Calculated properties

Crystal  Symmetry  Functional  Remark  Result
zircon LuVO4  -  r²SCAN+D4  the highest of several in any direction  ωLO(Γ) 977 cm^-1
CaFeSi2O6  C2/c  HSE06+D3  -  μ_spin(Fe) 3.47 Bohr magnetons